zincblende zinc sulfide, S-site Br
functional: DFT (r2SCAN)
Bader charge of the Br atom (defect charge +1): -0.56 e